## Ca2BeSi2O7 (P-421m)
G0W0 from r2SCAN, before the exciton results
calculated band gap by G0W0, before the exciton: 8.34 eV